## Cs₆AgCl₅ (space group No. 12)
r²SCAN+rVV10 results
electrons per atom (filled shells, Cs 5p): 6.0
band centre from the valence band top (filled shells, Cs 5p): -8.44 eV
electrons per atom (filled shells, Ag 4d): 10
band centre from the valence band top (filled shells, Ag 4d): -2.77 eV
electrons per atom (filled shells, Cl 3p): 5.8
band centre from the valence band top (filled shells, Cl 3p): -2.85 eV

## Mg₂ZrZn (space group No. 51)
r²SCAN results
electrons per atom (filled shells, Zr 4d): 3.6
band centre from the Fermi level (filled shells, Zr 4d): -1.47 eV
electrons per atom (filled shells, Zn 3d): 9.9
band centre from the Fermi level (filled shells, Zn 3d): -7.27 eV

## Ca₂TiO₄ (space group No. 14)
r²SCAN results
electrons per atom (filled shells, Ti 3d): 2.1
band centre from the valence band top (filled shells, Ti 3d): -2.28 eV
electrons per atom (filled shells, O 2p): 5.1
band centre from the valence band top (filled shells, O 2p): -1.60 eV

## BaPd₂Zn₂ (space group No. 70)
r²SCAN results
electrons per atom (filled shells, Ba 5p): 6.0
band centre from the Fermi level (filled shells, Ba 5p): -13.87 eV
electrons per atom (filled shells, Pd 4d): 9.6
band centre from the Fermi level (filled shells, Pd 4d): -3.03 eV
electrons per atom (filled shells, Zn 3d): 10
band centre from the Fermi level (filled shells, Zn 3d): -7.31 eV

## Au₂AsP₂ (space group No. 12)
r²SCAN results
electrons per atom (filled shells, P 3p): 3.6
band centre from the Fermi level (filled shells, P 3p): -4.73 eV

## BaCaFeSe3 (space group Cmcm)
r²SCAN+rVV10 results
electrons per atom (filled shells, Ba 5p): 6.0
band centre from the valence band top (filled shells, Ba 5p): -13.42 eV
electrons per atom (filled shells, Fe 3d): 6.4
band centre from the valence band top (filled shells, Fe 3d): -3.22 eV
electrons per atom (filled shells, Se 4p): 5.2
band centre from the valence band top (filled shells, Se 4p): -2.80 eV

## CsAlBP₂O₈(OH) (space group No. 14)
r²SCAN results
electrons per atom (filled shells, B 2p): 1.1
band centre from the valence band top (filled shells, B 2p): -6.71 eV
electrons per atom (filled shells, P 3p): 1.1
band centre from the valence band top (filled shells, P 3p): -5.42 eV
electrons per atom (filled shells, O 2p): 5.0
band centre from the valence band top (filled shells, O 2p): -3.11 eV

## Rb3Hg2Br5Cl2 (space group I4/mmm)
r²SCAN+rVV10 results
electrons per atom (filled shells, Rb 4p): 6.0
band centre from the valence band top (filled shells, Rb 4p): -9.97 eV
electrons per atom (filled shells, Hg 5d): 10
band centre from the valence band top (filled shells, Hg 5d): -6.07 eV
electrons per atom (filled shells, Br 4p): 5.6
band centre from the valence band top (filled shells, Br 4p): -1.80 eV

## CaMgCu₄ (space group No. 216)
r²SCAN results
electrons per atom (filled shells, Cu 3d): 9.8
band centre from the Fermi level (filled shells, Cu 3d): -3.06 eV

## YNi₂In₃ (space group No. 63)
r²SCAN results
electrons per atom (filled shells, Y 4d): 2.1
band centre from the Fermi level (filled shells, Y 4d): -2.29 eV
electrons per atom (filled shells, Ni 3d): 8.9
band centre from the Fermi level (filled shells, Ni 3d): -1.85 eV
electrons per atom (filled shells, In 5s): 1.1
band centre from the Fermi level (filled shells, In 5s): -5.99 eV

## LaNiCuGa (space group No. 160)
r²SCAN results
electrons per atom (filled shells, Cu 3d): 9.7
band centre from the Fermi level (filled shells, Cu 3d): -3.44 eV
electrons per atom (filled shells, Ga 4s): 1.2
band centre from the Fermi level (filled shells, Ga 4s): -7.02 eV
electrons per atom (filled shells, Ga 4p): 2.6
band centre from the Fermi level (filled shells, Ga 4p): -2.72 eV

## NaLi₂InCl₆ (space group No. 146)
r²SCAN results
electrons per atom (filled shells, In 5s): 0.8
band centre from the valence band top (filled shells, In 5s): -5.58 eV
electrons per atom (filled shells, In 5p): 1.4
electrons per atom (filled shells, Cl 3p): 5.6
band centre from the valence band top (filled shells, Cl 3p): -1.08 eV

## Ca3PtSn3Ge2 (space group P-62m)
r²SCAN results
electrons per atom (filled shells, Pt 5d): 9.1
band centre from the Fermi level (filled shells, Pt 5d): -3.81 eV
electrons per atom (filled shells, Sn 5s): 1.5
band centre from the Fermi level (filled shells, Sn 5s): -7.64 eV
electrons per atom (filled shells, Sn 5p): 2.9
band centre from the Fermi level (filled shells, Sn 5p): -3.54 eV

## ScMnPdPt (space group No. 216)
r²SCAN results
electrons per atom (filled shells, Pt 5d): 9.1
band centre from the Fermi level (filled shells, Pt 5d): -3.80 eV

## Sr₂BiAlO₆ (space group No. 87)
r²SCAN results
electrons per atom (filled shells, Bi 6s): 0.9
band centre from the valence band top (filled shells, Bi 6s): -9.08 eV
electrons per atom (filled shells, Bi 6p): 1.1
band centre from the valence band top (filled shells, Bi 6p): -4.37 eV
electrons per atom (filled shells, Al 3p): 0.7
band centre from the valence band top (filled shells, Al 3p): -3.64 eV

## Pb₅Sn₃Br₁₆ (space group No. 8)
r²SCAN+rVV10 results
electrons per atom (filled shells, Br 4p): 5.4
band centre from the valence band top (filled shells, Br 4p): -2.15 eV